r²SCAN predicts that AlSi₂Yb₂ (P4/mbm, No. 127) has an E_form of -0.7 eV atom⁻¹.